According to PBE, Nb5C4S (R3m) has a volume of 13.4 Å³/atom.